First-principles data

Compound  Symmetry  Method  Result
LiMg2ScSe4  P2/m  r2SCAN shifted to the HSE06 gap  principal index of refraction at λ = 589 nm with vibration direction 40° from c 2.69; n (E ∥ b, λ = 589 nm) 2.80; principal refractive index at 589 nm (21° from a) 2.85
K3PbIrO6  R-3c  r2SCAN meta-GGA  mean Ir spin magnetic moment including the spin polarization it induces 1.88 μ_B
BaCaMgAs2  Cmc2_1  r2SCAN+rVV10  CBM effective mass 0.36 m0
CuSe  P6_3mc  HSE06 hybrid DFT  calculated energy gap 0.00 eV
Mg2UMoO6  R3  r2SCAN+U shifted to the HSE06 gap  ordinary refractive index at 589 nm 2.35; n (E ∥ c, λ = 589 nm) 2.39
chloromenite (Cu9O2(SeO3)4Cl6)  -  r2SCAN meta-GGA  Se–O nearest-neighbor distance 1.71 Å; Cu–O nearest-neighbor distance 1.89 Å; Cu–Cl nearest-neighbor distance 2.22 Å
CoRh3Zn2  P4/mmm  r2SCAN meta-GGA  unscreened Drude ħω_p 5.41 eV; smallest eigenvalue of the unscreened plasma frequency tensor 4.80 eV; lowest plasmon energy 18.37 eV; negative of the ratio of the real to the imaginary part of the permittivity at 633 nm 0.20; solar energy absorption of an opaque layer 36 %; light transmittance τv of a 10 nm layer 20 %
Ti4NiZn5  P4/mmm  r2SCAN meta-GGA  calculated energy gap 0.00 eV